First-principles data

With r2SCAN+D3(BJ), we obtain for rutile TiO2 [P42/mnm] (-1% biaxial strain in the (001) plane) a strain energy E_s of 2.584 meV/atom and a half-trace of the in-plane stress tensor (compression negative) of -4.079 GPa.